Calculated properties

tetragonal Fe1 Ni3 Y4 in I4/mmm, No. 139 was studied in mBEEF, where its theoretical band-gap energy equals 0.00 eV.

trigonal Ba1 Ir1 O6 Si1 in P312, No. 149 was studied in optB88-vdW, where its theoretical band-gap energy equals 0.00 eV.

Within DFT-HSE06, tetragonal Ge2 O6 Sn3 Zn1 in P4mm, No. 99 (at p = 2 GPa) is found to have a theoretical band-gap energy of 0.96 eV.

C14H8Fe2N6O4S4 in P-1 (at 4 GPa) was studied in DD-RSH-CAM, where its theoretical band-gap energy equals 3.89 eV.